DFT results

optPBE-vdW gives TiVPd4 (space group C2/m) (remark: doubtful: it includes the strain energy of another functional's geometry) a VPd2–TiPd2 mixing energy (Immm endmembers as reference) of 11.63 meV atom⁻¹.